Crystal & Space group & System & Theory & Result \\
\hline
KLa3Ga4 & #59 & (001) face & r2SCAN+rVV10 & work function 2.3 eV \\
Y5PdGe2 & #63 & - & r2SCAN & volume 25 Å³/atom \\
CaFeCoSi2 & #119 & - & r2SCAN & energy of formation -0.4 eV/atom \\
Ni4Ge3Si & P21/m & (012) surface, no spin & r2SCAN & surface energy 1.4 J/m2 \\
LaCo2Al9 & #191 & - & PBEsol & volume 17 Å³/atom \\
La4Ac2CuW2O13Cl5 & #2 & (100) face & r2SCAN+rVV10 & surface energy 0.7 J/m2 \\
Hg2CdSe2S & #36 & - & r2SCAN+rVV10 & energy of formation -0.4 eV/atom \\
Ta7Nb12N20 & #166 & - & r2SCAN & energy of formation -1.3 eV/atom \\
LiCuZnSiS4 & #82 & - & r2SCAN & density 3.29 g/cm³; energy above competing phases 12 meV/atom; cohesive energy 3.84 eV/atom \\
LaTa3N6 & P21/m & (113) surface & r2SCAN & surface energy 1.2 J/m2 \\
LiTaTe2 & P63/mmc & - & r2SCAN+rVV10 & energy of formation -0.6 eV/atom \\
Cu4Mo5O17 & #2 & - & HSE06 & calculated band gap 1.7 eV \\